Computed values

1. Ti2ZnO in Cmcm: r2SCAN, for the best-conducting or the mean polarisation (remark: above a zero of ε1 at 0.50 eV that is too damped to count) lowest plasmon energy for the most conductive or the average polarisation 15.04 eV
2. Ti3Sn in Cmcm: r2SCAN+rVV10, for the best-conducting or the mean polarisation (remark: above a zero of ε1 at 0.14 eV that is too damped to count) lowest plasmon energy for the most conductive or the average polarisation 16.93 eV
3. Mn$_{2}$FeSi in F$\bar{4}$3m, wavelength: 633, thickness: 10: r2SCAN, for the best-conducting or the mean polarisation (remark: above a zero of ε1 at 0.23 eV that is too damped to count) lowest plasmon energy for the most conductive or the average polarisation 20.49 eV
4. Ti$_{3}$O$_{4}$ in I4/mmm, wavelength: 633, thickness: 10: r2SCAN, for the best-conducting or the mean polarisation lowest plasmon energy for the most conductive or the average polarisation 3.34 eV
5. GeAs$_{3}$Se$_{6}$ in R3: r2SCAN, for the best-conducting or the mean polarisation (remark: above a zero of ε1 at 0.38 eV that is too damped to count) lowest plasmon energy for the most conductive or the average polarisation 18.65 eV
6. cubic SrVO$_{3}$: r2SCAN, for the best-conducting or the mean polarisation lowest plasmon energy for the most conductive or the average polarisation 1.36 eV
7. LiMgZr in P4/nmm: r2SCAN, for the best-conducting or the mean polarisation lowest plasmon energy for the most conductive or the average polarisation 12.36 eV
8. NiTa8C4S8 in P-3m1, wavelength: 555, thickness: 200: r2SCAN, for the best-conducting or the mean polarisation (remark: above a zero of ε1 at 1.90 eV that is too damped to count) lowest plasmon energy for the most conductive or the average polarisation 22.31 eV
9. RbCu$_{4}$Se$_{3}$ in P4/mmm: r2SCAN+rVV10, for the best-conducting or the mean polarisation lowest plasmon energy for the most conductive or the average polarisation 1.09 eV
10. TbMnSi in P4/nmm, wavelength: 633, thickness: 10: r2SCAN, for the best-conducting or the mean polarisation (remark: above a zero of ε1 at 0.13 eV that is too damped to count) lowest plasmon energy for the most conductive or the average polarisation 15.62 eV
11. monoclinic Pt$_{3}$Si: r2SCAN, for the best-conducting or the mean polarisation (remark: above a zero of ε1 at 0.30 eV that is too damped to count) lowest plasmon energy for the most conductive or the average polarisation 18.81 eV
12. TaNi$_{5}$ in Cmmm: r2SCAN, for the best-conducting or the mean polarisation (remark: above a zero of ε1 at 0.74 eV that is too damped to count) lowest plasmon energy for the most conductive or the average polarisation 14.20 eV
13. Ni$_{3}$InGe$_{2}$ in P6/mmm: r2SCAN, for the best-conducting or the mean polarisation (remark: above a zero of ε1 at 3.10 eV that is too damped to count) lowest plasmon energy for the most conductive or the average polarisation 15.54 eV
14. CaY2O2 in I4/mmm, wavelength: 1550, thickness: 10: PBEsol, for the best-conducting or the mean polarisation lowest plasmon energy for the most conductive or the average polarisation 2.43 eV
15. A15 Mo3Ge in Pm-3n: r2SCAN, for the best-conducting or the mean polarisation (remark: above a zero of ε1 at 1.32 eV that is too damped to count) lowest plasmon energy for the most conductive or the average polarisation 21.95 eV
16. Sc4SbS2 in Cmcm: r2SCAN+rVV10, for the best-conducting or the mean polarisation (remark: above a zero of ε1 at 0.33 eV that is too damped to count) lowest plasmon energy for the most conductive or the average polarisation 17.23 eV
17. Sr2NiNbO6 in I4/m: r2SCAN, for the best-conducting or the mean polarisation (remark: above a zero of ε1 at 0.93 eV that is too damped to count) lowest plasmon energy for the most conductive or the average polarisation 6.40 eV
18. L10 MnGa in P4/mmm, wavelength: 633, thickness: 10: r2SCAN, for the best-conducting or the mean polarisation (remark: above a zero of ε1 at 3.60 eV that is too damped to count) lowest plasmon energy for the most conductive or the average polarisation 16.64 eV
19. La$_{3}$ZnSi$_{3}$ in Imm2: r2SCAN, for the best-conducting or the mean polarisation (remark: above a zero of ε1 at 1.08 eV that is too damped to count) lowest plasmon energy for the most conductive or the average polarisation 13.23 eV
20. 1T-SiTe2 in P-3m1: r2SCAN, for the best-conducting or the mean polarisation (remark: above a zero of ε1 at 1.17 eV that is too damped to count) lowest plasmon energy for the most conductive or the average polarisation 17.67 eV
21. Fe$_{2}$MnSi in Fm$\bar{3}$m: r2SCAN, for the best-conducting or the mean polarisation (remark: above a zero of ε1 at 1.01 eV that is too damped to count) lowest plasmon energy for the most conductive or the average polarisation 21.92 eV
22. TiTa2C3 in Immm: r2SCAN, for the best-conducting or the mean polarisation (remark: above a zero of ε1 at 2.08 eV that is too damped to count) lowest plasmon energy for the most conductive or the average polarisation 10.74 eV
23. Ti$_{2}$AlSi$_{3}$ in Amm2, wavelength: 300, thickness: 10: PBEsol, for the best-conducting or the mean polarisation (remark: above a zero of ε1 at 0.86 eV that is too damped to count) lowest plasmon energy for the most conductive or the average polarisation 18.18 eV
24. Ca3Ni4Sn4 in Immm: r2SCAN, for the best-conducting or the mean polarisation (remark: above a zero of ε1 at 0.97 eV that is too damped to count) lowest plasmon energy for the most conductive or the average polarisation 13.69 eV
25. NbW in Cmmm: r2SCAN, for the best-conducting or the mean polarisation (remark: above a zero of ε1 at 3.78 eV that is too damped to count) lowest plasmon energy for the most conductive or the average polarisation 10.61 eV
26. ZrTi2N in P63/mmc: r2SCAN, for the best-conducting or the mean polarisation (remark: above a zero of ε1 at 0.72 eV that is too damped to count) lowest plasmon energy for the most conductive or the average polarisation 16.12 eV
27. Cr$_{2}$VTe$_{4}$ in C2/m: r2SCAN+rVV10, for the best-conducting or the mean polarisation (remark: above a zero of ε1 at 0.41 eV that is too damped to count) lowest plasmon energy for the most conductive or the average polarisation 17.63 eV
28. RbAu$_{4}$Zn$_{4}$ in I4/m: r2SCAN, for the best-conducting or the mean polarisation lowest plasmon energy for the most conductive or the average polarisation 7.36 eV
29. Y3SnSe2 in P-3m1: r2SCAN, for the best-conducting or the mean polarisation (remark: above a zero of ε1 at 1.49 eV that is too damped to count) lowest plasmon energy for the most conductive or the average polarisation 15.30 eV
30. Ag$_{3}$BiTe$_{4}$ in C2/m: r2SCAN+rVV10, for the best-conducting or the mean polarisation (remark: above a zero of ε1 at 1.56 eV that is too damped to count) lowest plasmon energy for the most conductive or the average polarisation 14.60 eV
31. YAu$_{2}$Si$_{2}$ in I4/mmm: r2SCAN, for the best-conducting or the mean polarisation (remark: above a zero of ε1 at 1.69 eV that is too damped to count) lowest plasmon energy for the most conductive or the average polarisation 15.26 eV
32. Fe$_{5}$Ni$_{3}$ in Cmmm: r2SCAN, for the best-conducting or the mean polarisation lowest plasmon energy for the most conductive or the average polarisation 6.91 eV